First-principles data

one Br atom on free-standing monolayer h-BN with a divacancy, at the transition state for passing through by HSE06-D3(BJ) on r2SCAN+rVV10 geometries (remark: bonds of the sheet break open) => net spin moment 1 μB, calculated gap between the filled and empty levels at Γ (in a periodic sheet of 70 atoms) 1.70 eV
sinoite (Si2N2O), antimony dopant on a silicon site (SbSi), charge 0, spin 1/2, about C1 symmetry, nucleus: O with 1 Si at 1.64 Å and 1 Sb at 1.98 Å, 1.98 Å from the atom with the most spin by DD-PBE0 on HSE06 geometries => isotropic ¹⁷O hyperfine coupling a -119 MHz, axial ¹⁷O hyperfine coupling b (A∥ = a + 2b) -38.3 MHz, quadrupole coupling eQVzz/h of ¹⁷O 4.42 MHz, net spin on the atom (in its Voronoi cell) 0.224 electrons
hexafluoroacetylacetone (enol) adsorbed on W(110), with half a layer of O in threefold hollows (2×1), associative (non-dissociative) adsorption at 0.88 nm⁻² by r2SCAN+rVV10 => deformation energy of the surface 0.53 eV, deformation energy of the adsorbate 4.27 eV, interaction energy of the deformed adsorbate and surface -6.49 eV, nonlocal dispersion term of the adsorption energy -0.90 eV
cubic BAs (space group F-43m), molybdenum dopant on a boron site (MoB) by DD-RSH-CAM => distance from the Mo atom to its nearest neighbour, As (charge +1) 2.33 Å, displacement of the Mo atom from the lattice site (charge +1) 0.21 Å, distance from the Mo atom to its nearest neighbour, As (charge -1) 2.28 Å, displacement of the Mo atom from the lattice site (charge -1) 0.02 Å
H2O* + Cl* → HCl* + OH* step on the (100) surface of CoSi with mixed Co/Si termination by r2SCAN+rVV10//rev-vdW-DF2 (remark: not checked against measurements; the energy of spin polarization is rev-vdW-DF2's; the slab's lower magnetic state isn't used) => reaction energy (each species adsorbed separately) 0.57 eV
clean (-111) face of HfO2 in the monoclinic phase, C atom (bonded to 3 H and Al, and to Hf of the surface) of intact adsorbed AlMe2Cl, adsorbate coverage of 0.76 per nm² by r2SCAN+rVV10 => shortest bond length C-H 1.09 Å, longest bond length C-H 1.10 Å, bond length C-Al 2.01 Å, bond length C-Hf (to the surface) 2.81 Å, height above the adsorbate-free surface's top heavy atom 1.9 Å
α-Al2O3, iridium at an interstitial site (Ir_i), charge -1, atom: Ir with 3 O at 1.99 to 2.41 Å and 3 Al at 2.20 to 2.29 Å, part of the defect by PBEsol ΔSCF on r2SCAN geometries (remark: such values missed their lab check, which had only other elements; the frozen core may make Ir's shifts too large) => core-level Ir 4f binding-energy shift (relative to Ir on Al's site at charge 0) -3.56 eV
wurtzite AlN (space group P63mc), oxygen-vacancy pair (ON–VN), charge -1, spin 1/2, about Cs symmetry, nucleus: N with 4 Al at 1.88 to 2.01 Å, 2.01 Å from the atom with the most spin, mean of 2 alike by PBEsol on HSE06 geometries => isotropic ¹⁴N hyperfine coupling a 18.9 MHz, axial ¹⁴N hyperfine coupling b (A∥ = a + 2b) 1.51 MHz, quadrupole coupling eQVzz/h of ¹⁴N 0.66 MHz, net spin on the atom (in its Voronoi cell) 0.037 electrons
In-Ga-O in the amorphous phase (In:Ga at. ratio 1:1), O atom (bonded to 1 In and 3 Ga; 3.47 Å from the defect) at interstitial H (charge -1; as H on metal; nearest metals Ga at 1.6 Å, In at 1.8 Å, Ga at 3.3 Å, In at 3.3 Å and In at 3.5 Å) by r2SCAN (remark: not checked against measurements; a learned potential made the glass; usually not the lowest form at this charge; includes a lasting rearrangement of the glass; without the cell's charged background, about 0.2 eV higher per unit of positive charge; with the core hole its sign may differ) => initial-state O 1s binding-energy shift (relative to its element's mean in the defect-free film) -0.11 eV, initial-state O 1s binding-energy shift (relative to the same atom without the defect) -0.20 eV
GaN (space group P63mc), ordered substitutional alloy with Al occupying 1/6 of the Ga sites, WZ structure, P31m Ga5AlN6 cell, charge state q = 0, tension ∥ [0001], other σij = 0 by HSE06 on r2SCAN geometries (remark: not checked against measurements; earlier instabilities weren't tested) => ideal tensile strength (estimated at r2SCAN's peak strain) 36.1 GPa
α-SnO (space group P4/nmm), interstitial Ti by r2SCAN+rVV10 => Bader charge of the Ti atom (defect charge +2) 1.94 e, Bader charge of the Ti atom (defect charge +1) 1.89 e
amorphous InGaZnO_x (In/Ga/Zn molar ratio 3/1/1), O atom (bonded to 3 In and 1 Ga; 3.46 Å from the defect) at an O vacancy holding two H (charge +2; as one H on metal and a hydroxyl; the missing O was bonded to 3 In; nearest metals In at 1.8 Å, In at 2.5 Å, In at 2.7 Å, Zn at 3.3 Å and In at 3.5 Å) by LAK on r2SCAN geometries (remark: such values missed their lab check; a learned potential made the glass) => quadrupole coupling C_Q of ¹⁷O -2.40 MHz
Si at the Σ11 [1-10] symmetric tilt grain boundary with (113) boundary plane in fcc Rh, substitutional (Rh replaced), solute loading 8.35 atoms per nm² by r2SCAN (remark: the solute changed the boundary's structure) => shortest Si-Rh distance 2.43 Å, shortest Si-Si distance 2.69 Å, Bader charge of the Si solute 0.99 e, expansion normal to the boundary, relative to the clean one -0.24 Å
elementary step *SiCl3N(C(CH3)(NCH(CH3)2))(CH(CH3)2) → *SiCl3 + *iPr-amd on the Si termination of NiSi2(111), iPr-amd: N,N'-diisopropylacetamidinate by rev-vdW-DF2 (remark: the saddle is mainly another motion than the bond's breaking) => N-Si distance in the transition state (breaking bond) 1.85 Å, magnitude of the transition state's imaginary frequency (rigid slab) 106 cm-1, net Bader charge on the adsorbate in the transition state -0.30 e, zero-point correction to the forward barrier 0.01 eV
amorphous In-Ga-Zn oxide (In:Ga:Zn = 1:1:4), Ga atom (bonded to 4 O; to 5 O without the defect; 2.01 Å from the defect) at an O vacancy (charge 0; the missing O was bonded to 1 In, 1 Ga and 1 Zn; nearest metals In at 1.9 Å, Zn at 2.0 Å, Ga at 2.0 Å, Zn at 3.2 Å and Zn at 3.3 Å) by HSE06 on r2SCAN geometries (remark: such values missed their lab check; a learned potential made the glass; it may ionize in a larger cell) => quadrupole coupling C_Q of ⁷¹Ga -12.5 MHz
the reaction Ir(acac)2* + O* → Ir(CH3C(O)CC(CH3)O)(acac)* + OH* on Ir(111), acac: acetylacetonate by harmonic transition-state theory on optB88-vdW//rev-vdW-DF2 (remark: the same calculation in rev-vdW-DF2 missed its lab check on barriers; the barrier may be too low, as DFT didn't follow the whole path) => log10 of the forward rate constant in s⁻¹ (200 °C, per site at unit coverages) -4.1, log10 of the forward rate constant in s⁻¹ (300 °C, per site at unit coverages) -1.3, log10 of the forward rate constant in s⁻¹ (400 °C, per site at unit coverages) 0.7, log10 of the backward rate constant in s⁻¹ (300 °C, per site at unit coverages) -3.8
S occupying an interfacial Si site in the coincidence-matched Si-terminated CoSi2(111)/β-Si3N4(0001) heterostructure, lowest-energy site, one solute atom per 0.49 nm², 4:1 surface unit cell match, twist angle 0°, Si3N4 strain -1.2% and -1.2% by r2SCAN (remark: an idealized interface, with no sites tried inside the Si3N4) => shortest S-Co distance from the solute 2.23 Å, shortest S-Si distance from the solute 2.78 Å, Bader charge of the S solute -0.66 e, Voronoi volume of the S solute 14.2 Å³
HF attack on a Si(OSiH3)(OH)2-OSiH3 cluster representing SiO2 with Si–O bond rupture in aqueous medium, no further explicit waters, etchant at 1 mol/L, associative path by DLPNO-CCSD(T)/CBS//B3LYP-D4 plus ωB97M-V/SMD solvation (remark: this method missed its lab check) => Gibbs energy barrier at 25 °C (largest rise from the reactants or any minimum reached first) 110.8 kJ/mol, log10 of the Eyring rate per bond in s⁻¹ (25 °C, 1 mol/L of etchant) -6.6
α-cristobalite SiO2(101) with 4.9 single silanols per nm², reaction O-H* + HfI4 → O-HfI3* + HI (first ligand exchange), 1.63 nm² cell by RPBE//r2SCAN+rVV10 (remark: r2SCAN+rVV10 missed its lab check on barriers; a lower path may exist) => activation barrier (from the adsorbed state) 0.87 eV, transition-state energy (relative to the separated reactants) 1.05 eV, reverse barrier (from an intermediate) 0.66 eV, overall barrier (largest rise from any state to a later one, desorption included) 1.05 eV
6-cation-layer free-standing (100) slab of NaCl-type MgO (Fm-3m), before adsorption by r2SCAN+rVV10 (remark: not checked against measurements) => mean bond length in cation layer 1 (counted from the surface, mean of both faces) 2.090 Å, mean bond length in cation layer 2 (counted from the surface, mean of both faces) 2.097 Å, mean bond length in cation layer 3 (counted from the surface, mean of both faces) 2.093 Å
oxidation of GeH(GeH3)(SiH3)-GeH3 (a cluster analogue of SiGe) at its Ge-Ge linkage by H2O2 in aqueous media, +3 explicit H2O, 1 M etchant, 1-step oxidation by r2SCAN-D4/SMD//B3LYP-D4 (remark: this method missed its lab check; the change with temperature is unreliable; B3LYP-D4 and ωB97M-V disagree, so the saddle may be misplaced; ωB97M-V's barriers for Ge and SiGe are far above those from measured etch rates) => log10 of the Eyring rate per bond in s⁻¹ (80 °C, 1 mol/L of etchant) -5.6
substitutional Sc at the Al site 2.1 Å below the Al/Ni-terminated NiAl(110) surface by RPBE on rescaled rev-vdW-DF2 geometries (remark: the same calculation in rev-vdW-DF2 missed its lab check on pure metals) => substitution energy (Sc taken from solid Sc, Al returned to solid Al) 0.44 eV, segregation energy (from the like site 4.2 Å deep, negative if this site is favored) -0.12 eV
C40 VSi2(0001)/F/C40 VSi2(0001) junction with 7 F atoms/nm², written bottom/top, parallel close-packed rows by LDA + Landauer transport (remark: the same calculation in r2SCAN missed its lab check on sharp joins of pure metals; an idealized interface; its magnetic state is unsure; a lower structure may exist) => specific resistance of one spin channel alone (spin up) 8.85 fΩ m², specific resistance of one spin channel alone (spin down) 8.77 fΩ m²
Ru(0001) whose terrace holds 8.9 F atoms per nm², etch step *RuF4 + *F → RuF5(g) (the Ru is an adatom, and takes F from the terrace), 1.01 nm² surface cell by RPBE//r2SCAN+rVV10 (remark: not checked against measurements) => activation barrier (from the start of the path) 0.49 eV, reverse barrier (from the adsorbed products) 0.57 eV